DFT results

With r²SCAN, we obtain for zinc blende AlN with Mg on 8.33% of the cation sites and Zr on 8.33% of the cation sites (stress-free, one quasi-random Al40Mg4Zr4N48 cell) (remark: not checked against measurements) a ΔE vs. wurtzite (B4) of 55.5 meV per formula unit.
With scalar-relativistic r2SCAN, we obtain for a single gas-phase pair of neutral Si and Ge atoms (germanium projectile, silicon target at rest, energies in the laboratory system, classical scattering by the repulsive branch of the lowest state identified) (remark: not checked against measurements) a cross-section for nuclear stopping at an energy of 359 eV of 450 eV Å², a cross-section for nuclear stopping at an energy of 1076 eV of 791 eV Å², a cross-section for nuclear stopping at an energy of 3586 eV of 1360 eV Å² and a cross-section for nuclear stopping at an energy of 10758 eV of 1890 eV Å².
With HSE06 on r2SCAN geometries, we obtain for a Ga atom (neighbours O at 1.84, 1.84, 1.90 and 1.92 Å; nearest metal Zn at 3.02 Å; 4.48 Å from the defect) at an O vacancy (charge +1; the missing O was bonded to 1 In and 3 Zn; nearest metals In at 1.9 Å, Zn at 2.3 Å, Zn at 2.3 Å, Zn at 2.5 Å and Ga at 3.8 Å) in amorphous InGaZnO4 of low density (5.24 g/cm³) (remark: a learned potential made the glass; this form is never the stable one in HSE06) a s-like net spin within the atom's PAW radius of 0.005 electrons, a p-electron spin moment of the atom within its PAW sphere of 0.005 electrons and a d contribution to the atomic spin moment inside the PAW sphere of 0.000 electrons.
Calculations on the TeOF3 + F⁻ channel of DEA to gaseous TeOF4 with r2SCAN-D4//ωB97X-D3(BJ) (remark: not checked against measurements) yield a reaction threshold energy from thermochemistry at 0 K of -0.15 eV.
Calculations on a (10-11) slab of TaSi2 (space group P6422, No. 181) (outer planes as cut: TaSi/Ta/TaSi/Si at depths of 0.0/0.6/1.2/1.7 Å) with r2SCAN+rVV10//rev-vdW-DF2 (remark: not checked against measurements) yield a specific surface energy (at mid-range chemical potentials) of 3.07 J m⁻².
With HSE06, we obtain for a Si dangling bond (backed by three Si, a centre of the Pb family) with added H near the interface of Si(110) surface covered with SiO2 (0.9 angstroms inside the silicon from interface 2) (remark: one site in one model; a lower structure may be missing; this method missed its lab check) an energy change on passivation, with atoms exchanged with H2 molecules and the Fermi level at the centre of the silicon band gap (negative if energy is released) of -1.03 eV.
With r²SCAN, we obtain for an O atom (bonded to 3 Ga; 3.80 Å from the defect) at interstitial H (charge +1; as a hydroxyl; nearest metals Ga at 2.3 Å, Ga at 2.4 Å, Ga at 2.5 Å, Ga at 2.8 Å and Ga at 3.4 Å) in a-InGaO (In:Ga = 1:5) (remark: not checked against measurements; a learned potential made the glass; includes a lasting rearrangement of the glass; without the cell's charged background, about 0.2 eV higher per unit of positive charge; with the core hole its sign may differ) an O 1s XPS binding energy shift (initial-state approximation) referenced to the mean of all O sites in the defect-free film of 0.03 eV and an O 1s binding energy shift without final-state effects, relative to the same atom in the absence of the defect of 0.06 eV.
With scalar-relativistic LDA, we obtain for a single gas-phase pair of neutral Cr and Ba atoms (zero of energy at infinitely separated atoms, lowest electronic state obtained) (remark: not checked against measurements) an interaction energy at a separation of 1.3 Å of 40.94 eV, an interaction energy at a separation of 1.4 Å of 25.82 eV, an interaction energy at a separation of 1.5 Å of 16.00 eV, an interaction energy at a separation of 1.6 Å of 9.626 eV, an interaction energy at a separation of 1.8 Å of 3.055 eV and an interaction energy at a separation of 2 Å of 0.732 eV.
With DD-PBE0, we obtain for (N2)_i in a-GaZnO (Ga:Zn = 2:1) (void-adjacent site where it sits as molecular N2 in charge state 0, neither N bonded to a metal, EF at the CBM, relative to N2 gas) (remark: a learned potential made the glass; not checked against measurements; without dispersion; one site in one model) a defect formation energy E^f[X^q] for q = 0 of 0.53 eV.
With a mean-field microkinetic model on r2SCAN+rVV10//rev-vdW-DF2 (worse than guessing on published processes), we obtain for thermal AB-cycle ALD of NbSi2 (A = NbCl5, B = Si3H8) on Si-terminated NbSi2(10-12) (doses: 10 Pa for 2 s then 100 Pa for 10 s, with 5 s purges) (remark: this model missed its lab check; some by-products' volatility is assumed; saturation is unsure, as dense layers rebuild the surface; no growth of NbSi2; that may be false, as this functional puts deposition too far uphill; the outcome rests on a by-product's vapour pressure, which is very unsure) a net Nb loading per cycle at T = 100 °C of 0.00 atoms/nm² and a net Si loading per cycle at T = 100 °C of 0.00 atoms/nm².
Calculations on IrH(PF3)4 on the mixed aluminum/iridium-terminated IrAl (110) surface with optB88-vdW//rev-vdW-DF2 (remark: the same calculation in rev-vdW-DF2 missed its lab check) yield an adsorption energy E_ads (negative = bound) of -0.78 eV and an E_f (vs. Ir(s), HF(g), PH3(g), H2(g)) of -8.92 eV.
With RPBE on rescaled rev-vdW-DF2 geometries, we obtain for a single Pt-for-Si substitution in the terminating Si plane of Mo3Si(110) (remark: the same calculation in rev-vdW-DF2 missed its lab check on pure metals) a ΔE_sub (Pt from Pt(s), Si to Si(s)) of 1.02 eV and an energy change on moving the impurity to this site from an equivalent site 3.2 Å below the surface of 0.27 eV.
Calculations on BCl2 adsorbed on the Rh (211) facet with rev-vdW-DF2 (remark: this method missed its lab check; some starts fell apart, so it may be short-lived) yield a formation energy relative to HCl(g), BH3(g) and H2(g) of -3.54 eV.
Calculations on the Si–F bond-breaking reaction of SiH(SiH3)2–F, a cluster model for Si following halogen-based etching, with OH⁻(aq) (1 M etchant, 3 more waters treated explicitly, associative channel) with ωB97M-V/SMD//B3LYP-D4 (remark: this method missed its lab check; the change with temperature is unreliable; rough, as its top isn't a saddle) yield an overall free-energy barrier ΔG‡ (80 °C, largest climb from the reactants or any earlier minimum) of 43.5 kJ/mol and a base-10 logarithm of the per-bond Eyring rate in s⁻¹ at 80 °C and an etchant concentration of 1 mol L⁻¹ of 6.4.
With scalar-relativistic Hartree-Fock, we obtain for a single gas-phase pair of neutral He and Xe atoms (zero of energy at infinitely separated atoms, lowest electronic state obtained) (remark: the same calculation in r2SCAN missed its lab check on noble gases' repulsion below 80 eV) an interaction energy at a separation of 0.8 Å of 71.48 eV, an interaction energy at a separation of 0.9 Å of 48.20 eV, an interaction energy at a separation of 1 Å of 33.94 eV, an interaction energy at a separation of 1.1 Å of 24.82 eV, an interaction energy at a separation of 1.2 Å of 18.59 eV and an interaction energy at a separation of 1.3 Å of 14.09 eV.
Calculations on the reaction P(SiH3)3(g) + Cl* → P(SiH3)2* + SiH3Cl(g) (exchange with a surface group; the two bonds swap partners) at a surface Si atom on Si(110):Cl (lateral cell area of 1.25 nm²) with ωB97M-V//r2SCAN+rVV10 (remark: not checked against measurements; includes the strain of a crowded layer; the saddle may be that of another motion) yield a transition-state energy relative to the adsorbed state of 3.31 eV, an apparent barrier referenced to separated reactants of 2.85 eV, a reverse barrier from the adsorbed products of 2.71 eV and a maximum uphill energy along the full pathway through desorption, from any state to any later one of 3.31 eV.
Calculations on an O atom (bonded to 2 In and 1 Ga at 1.84 to 2.17 Å) in amorphous In-Ga-Zn oxide (In:Ga:Zn = 2:2:1) (defect-free, quenched sample 4) with LAK on r2SCAN geometries (remark: such values missed their lab check; a learned potential made the glass) yield a NQCC C_Q for ¹⁷O of 3.98 MHz.
Calculations on the gas-phase dissociative ionization e⁻ + Zn(NHtBu) → Zn + NHtBu⁺ (rearranged) + 2 e⁻ with r2SCAN-D4//ωB97X-D3(BJ) (remark: not checked against measurements) yield a reaction threshold energy from thermochemistry at 0 K of 5.90 eV.
Calculations on the dissociation of MgBr(OH)⁺ into MgBr and OH⁺ in the gas phase with ωB97M-V//ωB97X-D3(BJ) (remark: not checked against measurements) yield an energy change on dissociation at 0 K of 7.25 eV.
With r²SCAN, we obtain for Cu substituting for Al at the coincidence interface of Al-terminated θ-CuAl2(001) with O-terminated α-quartz SiO2(0001) (antisite areal density 1/1.08 nm⁻², 3:5 coincidence-site supercell, twisted by 15°, with 3.5% and -0.4% strain on SiO2) (remark: not checked against measurements; an idealized interface, with no sites tried inside the SiO2; the partner has distorted; a lower structure may exist; the conductor would break within itself first; the fracture surfaces are metastable; the bare oxygen-rich face may have a lower form) a fracture-surface segregation energy of an antisite atom in CuAl2, from a bulk substitutional site to the CuAl2 fracture surface, negative if bound of -0.26 eV.
Calculations on an isolated Cu adatom on Cu(100) with 0.25 ML of Pd substituted into the surface layer with RPBE (remark: not checked against measurements; the added element's arrangement is assumed) yield a lowest hopping diffusion barrier of 0.510 eV and an activation energy for adatom exchange with a surface atom of 0.847 eV.
With transition-state theory on optB88-vdW//r2SCAN+rVV10, we obtain for the reaction Mo(PhEt)2 → Mo(PhEt)* + PhEt (Mo(PhEt)2 = bis(ethylbenzene)molybdenum) on amorphous SiO2 surface with an OH density of 4.1 nm⁻² (10 Pa gas pressure, 1.45 nm² cell) (remark: r2SCAN+rVV10 missed its lab check on sticking probabilities; a lower path may exist; from a constrained structure, not a true saddle; one patch of a glass that a learned potential made; the slab has a lower form; with estimated vibrations) a log10 of the net rate per site in s⁻¹ at 150 °C, ignoring competing reactions of -15.4, a log10 of the net rate per site in s⁻¹ at 250 °C, ignoring competing reactions of -11.2, a log10 of the net rate per site in s⁻¹ at 350 °C, ignoring competing reactions of -9.5 and a log10 of the net rate per site in s⁻¹ at 450 °C, ignoring competing reactions of -8.4.
Calculations on the gas-phase reaction Al(MeCp)(CH3)2 → AlH(CH3)2 + cyclo[C(CH2)CHCHCHCH] with ωB97M(2)//PBE0-D3(BJ) (remark: the same calculation in ωB97M-V missed its lab check) yield a reaction enthalpy at 298 K of 194.4 kJ/mol.
With B2GP-PLYP-D3(BJ)//ωB97X-D3(BJ), we obtain for H⁺ fragment ion production via e⁻ + N2H2 → N2H + H⁺ + 2e⁻ in the gas phase (parent molecule: diazene) (remark: this method's mean absolute error is over its lab check's limit) a reaction threshold energy from thermochemistry at 0 K of 16.10 eV.